Computed values

According to SCAN, hexagonal ZrNiP (space group #194) has an E_f of -1.3 eV/atom. At the PET-OMAD-S (machine-learned potential) level, LaPt3Ga4 (space group P4/mmm) shows an E_f of -0.8 eV/atom.